Computed values

1. free-standing fluorite (Fm-3m) CeO₂(111) slab with 6 cation layers, 1×2 cell, bare, doped with 1 Zr for Ce per 102 Å² cell, dopants in the outermost cation layer: r2SCAN+rVV10 (remark: not checked against measurements) solution energy (taking up monoclinic ZrO2 and giving off fluorite CeO2) 0.731 eV per Zr, doping-induced change in the vacuum level difference (dopant-side surface minus opposite surface) 0.03 eV